compound & symmetry & system & method & remark & result \\
\hline
(110)-oriented tetragonal Cu2TaZn3 surface & P4/mmm & 4.0 Å thick film & HSEsol+SOC & - & theoretical band gap 0.00 eV \\
orthorhombic Cd5STe5Zn & Pmm2 & neutral Te monovacancy (V_{Te}) (site 2 of 5), 24-atom supercell & HSE06 & - & theoretical widest gap near the Fermi level 1.349 eV; theoretical gap between filled and empty levels 1.349 eV \\
orthorhombic Mo5Nb7 & Cmmm & - & r2SCAN & - & density of states within about 0.4 eV of the Fermi level 0.815 states/eV per atom \\
monoclinic Cd5HgS3Se3 & Cm & neutral antisite Hg on the Cd sublattice (Hg_{Cd}) (site 2 of 5), 36-atom supercell & HSE06 & - & theoretical widest gap near the Fermi level 1.342 eV; theoretical gap between filled and empty levels 1.342 eV \\
(110)-oriented tetragonal CaPb surface & P4/mmm & 15.1 Å thick film & SOGGA & doubtful: it includes the strain energy of another functional's geometry & surface energy 0.60 J/m2 \\
(100)-oriented tetragonal CuMg6Zn surface & I4/mmm & 6.6 Å thick film & PBEsol & - & density of states within about 0.2 eV of the Fermi level 0.449 states/eV per atom \\
(11-20)-oriented rhombohedral CdHg3Te5Zn surface & R3m & 6.8 Å thick film & BEEF-vdW & - & electron affinity 4.26 eV \\
(010)-oriented orthorhombic FO7Ta3 surface & Cmmm & 5.3 Å thick film & HSE06 & - & theoretical band gap 3.94 eV \\
AsRu6Ti5 & - & slab model of the (001) surface, about 13 Å thick, orientation given in the ordered crystal's axes, with vanadium in place of the outermost titanium & PBEsol & - & magnetic moment 0.05 μB/atom \\
orthorhombic C8CoCuN12 & Cmmm & - & LDA+U & not the ground state; doubtful: it includes the strain energy of another functional's geometry & energy of mixing from CuC4N6 and CoC4N6 in the P42/mnm structure 18.62 meV/atom \\
monoclinic BrClTh & P21/m & - & rVV10 & - & formation energy -1.86 eV/atom \\
(111)-oriented cubic Ir3Ru surface & Pm-3m & 6.6 Å thick film & PBEsol & - & work function 5.34 eV \\
monoclinic Hg6SSe5 & C2 & Sb substituting for Se (Sb_{Se}) (site 2 of 3), 1 of 15 replaced & LDA & doubtful: it includes the strain energy of another functional's geometry & substitution energy 1.06 eV \\
(110)-oriented tetragonal Al4CuIr5 surface & P4/mmm & 8.4 Å thick film & r2SCAN+rVV10 & - & density of states within about 0.2 eV of the Fermi level 0.574 states/eV per atom \\
L12 Cu3Zn & - & Ni substituting for Cu (Ni_{Cu}), 1 of 24 replaced & BEEF-vdW & doubtful: it includes the strain energy of another functional's geometry & substitution energy -0.14 eV \\
(100)-oriented V-phase AlSc2Si2 surface & - & 13.1 Å thick film & BLYP & - & work function 2.84 eV \\